DFT results

When Ba2IrAuN [P4/mmm] is calculated with SevenNet-0 (machine-learned potential), the stiffness matrix element C44 is 8.65 GPa, the ν (Hill average) is 0.326, the longitudinal sound velocity v_l (polycrystalline) is 2.921 km s⁻¹, the transverse sound velocity v_t of the polycrystalline aggregate is 1.484 km s⁻¹ and the Θ_D (elastic) is 163.8 K.
When Nb₂Ta₅ [R3̄m] is calculated with PET-OMAD-S (machine-learned potential), the stiffness matrix element C44 is 20.63 GPa, the ν (Hill average) is 0.439, the longitudinal sound velocity v_l (polycrystalline) is 3.641 km s⁻¹, the transverse sound velocity v_t of the polycrystalline aggregate is 1.200 km s⁻¹ and the Θ_D (elastic) is 156.2 K.
When MgSnTi₂ [P4/mmm] is calculated with PET-MAD-S 1.6 (machine-learned potential), the stiffness matrix element C44 is 70.41 GPa, the ν (Hill average) is 0.250, the longitudinal sound velocity v_l (polycrystalline) is 5.531 km s⁻¹, the transverse sound velocity v_t of the polycrystalline aggregate is 3.192 km s⁻¹ and the Θ_D (elastic) is 397.6 K.
When AlScSi [I4/mmm] is calculated with PET-OMat-S (machine-learned potential), the stiffness matrix element C44 is 37.42 GPa, the ν (Hill average) is 0.273, the longitudinal sound velocity v_l (polycrystalline) is 7.100 km s⁻¹, the transverse sound velocity v_t of the polycrystalline aggregate is 3.966 km s⁻¹ and the Θ_D (elastic) is 506.9 K.
When NPtSc₂Ti [P4/mmm] is calculated with PET-OMat-S (machine-learned potential), the stiffness matrix element C44 is 71.12 GPa, the ν (Hill average) is 0.291, the longitudinal sound velocity v_l (polycrystalline) is 5.630 km s⁻¹, the transverse sound velocity v_t of the polycrystalline aggregate is 3.054 km s⁻¹ and the Θ_D (elastic) is 405.6 K.
We ran PET-OMat-S (machine-learned potential) on TaNbCo4Al6 [I4/mmm] and found that its stiffness matrix element C44 is 127.2 GPa, its ν (Hill average) is 0.256, its longitudinal sound velocity v_l (polycrystalline) is 6.459 km s⁻¹, its transverse sound velocity v_t of the polycrystalline aggregate is 3.701 km s⁻¹ and its Θ_D (elastic) is 516.7 K.
We ran MACE-MPA-0 (machine-learned potential) on ordered MgIn₁.₅Ga₀.₅O₄ [R3̄m] and found that its stiffness matrix element C44 is 53.11 GPa, its ν (Hill average) is 0.307, its longitudinal sound velocity v_l (polycrystalline) is 6.122 km s⁻¹, its transverse sound velocity v_t of the polycrystalline aggregate is 3.231 km s⁻¹ and its Θ_D (elastic) is 462.5 K.
We ran PET-OMAD-S (machine-learned potential) on ordered In₀.₅Al₀.₅As₀.₂₅Sb₀.₇₅ [P3m1] and found that its stiffness matrix element C44 is 19.95 GPa, its ν (Hill average) is 0.291, its Vickers hardness H_V from an empirical formula is 3.526 GPa, its longitudinal sound velocity v_l (polycrystalline) is 3.985 km s⁻¹, its transverse sound velocity v_t of the polycrystalline aggregate is 2.164 km s⁻¹ and its Θ_D (elastic) is 231.0 K.
When Ti5Nb [P6/mmm] is calculated with PET-OMat-S (machine-learned potential), the stiffness matrix element C44 is 20.76 GPa, the highest Gamma-point phonon wavenumber of the calculated cell is 281.5 cm-1, the ν (Hill average) is 0.362, the longitudinal sound velocity v_l (polycrystalline) is 5.601 km s⁻¹, the transverse sound velocity v_t of the polycrystalline aggregate is 2.607 km s⁻¹ and the Θ_D (elastic) is 337.1 K.
When HgZnSTe [R3m] is calculated with Stillinger-Weber (force field), the stiffness matrix element C44 is 21.03 GPa, the ν (Hill average) is 0.348, the longitudinal sound velocity v_l (polycrystalline) is 3.865 km s⁻¹, the transverse sound velocity v_t of the polycrystalline aggregate is 1.866 km s⁻¹ and the Θ_D (elastic) is 209.9 K.
When Ag₂GeHgS₄ [I4̄2m] is calculated with PET-OMAD-S (machine-learned potential), the stiffness matrix element C44 is 22.79 GPa, the ν (Hill average) is 0.379, the longitudinal sound velocity v_l (polycrystalline) is 3.869 km s⁻¹, the transverse sound velocity v_t of the polycrystalline aggregate is 1.707 km s⁻¹ and the Θ_D (elastic) is 203.4 K.
We ran HSE06 on IrMnNbRu [F4̄3m] and found that its stiffness matrix element C44 is 136.4 GPa, its maximum local spin moment is 4.283 μ_B, its ν (Hill average) is 0.288, its longitudinal sound velocity v_l (polycrystalline) is 5.736 km s⁻¹, its transverse sound velocity v_t of the polycrystalline aggregate is 3.131 km s⁻¹ and its Θ_D (elastic) is 421.6 K.